formula & symmetry & case & theory & remark & result \\
\hline
Pt at the Cu(111)/Ta$_2$N(0001) coincidence interface (trigonal Ta$_2$N, Ta-terminated) & - & substituting on the most compressed Cu site, one solute atom per 0.72 nm², matched at 13:9 surface cells, rotated by 13.9°, Ta2N strained by -1.2% and -1.2% & DFT-r2SCAN & not checked against measurements; an idealized interface, with no sites tried inside the Ta2N; the solute relaxes over 1 Å off that site & segregation energy from substitutional solution in bulk copper (negative when the solute is bound) 0.18 eV \\
wurtzite GaN & P6$_3$mc & germanium-on-gallium substitution complexed with a calcium-on-gallium substitution (Ge$_{Ga}$–Ca$_{Ga}$), charge +1, spin 1/2, about C1 symmetry, nucleus: Ga with 4 N at 1.92 to 1.96 Å, 1.96 Å from the atom with the most spin, the higher in isotropic coupling's size of 2 such & r²SCAN on HSE06 geometries & the isotropic part lacks core polarization; in a test radical the isotropic part was over 25% off the all-electron value & ⁶⁹Ga isotropic hyperfine coupling -90.3 MHz; ⁶⁹Ga anisotropic hyperfine parameter b (A∥ = a + 2b) 2.11 MHz \\